Computed values

At the r2SCAN meta-GGA level, tetragonal P42/nmc ZrO$_2$ with Mg substituting 6.25% of the cation sites and charge-compensating vacancies on 3.12% of the O sites (polar-phase (111) in-plane lattice, ε$_∥$ = +2%, this phase in its lowest-energy epitaxial orientation, single quasirandom Zr$_{30}$Mg$_2$O$_{62}$ supercell) (remark: the same calculation in r2SCAN+rVV10 missed its lab check; the tetragonal cell is distorted, and is tetragonal only on average) shows a mean static relative permittivity at constant strain of 32.1, a clamped out-of-plane static dielectric constant, with the fourfold axis tilted about 55° from the normal of 26.3, a lowest principal static κ at fixed strain of 21.2, an intermediate principal low-frequency dielectric constant at constant strain, ionic plus electronic of 33.1 and a largest eigenvalue of the static dielectric tensor at fixed strain of 42.0.
According to DFT-LDA, Sn-doped polar orthorhombic ZrO$_2$ (Pca2₁) with Sn on 3.12% of cation sites (no applied stress, one SQS realization with cell contents Zr$_{31}$SnO$_{64}$) has a mean static relative permittivity at constant strain of 24.4, an ε$_{11}$^S (static, a = long axis) of 21.1, an ε$_{22}$^S (static) of 26.5 and a κ along the polar axis c (static, fixed strain) of 25.7.
According to r²SCAN+rVV10 with PBEsol's Born charges and ε∞, rutile TiO2 with 2 Bi for Ti and 1 O vacancy in 12 formula units (lowest arrangement found, stress-free, space group Pm, the ideal rutile cell's axes a ≤ b, single domain at 0 K and fixed strain) (remark: this method missed its lab check; the rutile cell is partly reconstructed; the rutile cell can't hold a distortion that may lower it; a very soft mode makes the permittivity uncertain along one axis; functionals disagree on whether it's polar; the cell is polar, so this may be a frozen ferroelectric's response; its symmetry isn't settled; undoped rutile TiO2 comes out much too soft) has an isotropic average of the static dielectric tensor of 56.1, a static κ along the a axis of 61.4, a static permittivity ε$_b$ of 61.4 and a static permittivity ε$_c$ of 45.6.
According to DFT (PBEsol), (In, Ta)-codoped t-HfO$_2$ (P42/nmc) with dopants on 12.5% and 12.5% of cation sites, respectively (no applied stress, one SQS realization with cell contents Hf$_{24}$In$_4$Ta$_4$O$_{64}$) (remark: the same calculation in r2SCAN+rVV10 missed its lab check; the tetragonal cell is distorted, and is tetragonal only on average) has a mean static relative permittivity at constant strain of 60.8, a lowest principal static κ at fixed strain of 18.4, an intermediate principal low-frequency dielectric constant at constant strain, ionic plus electronic of 43.0 and a largest eigenvalue of the static dielectric tensor at fixed strain of 121.1.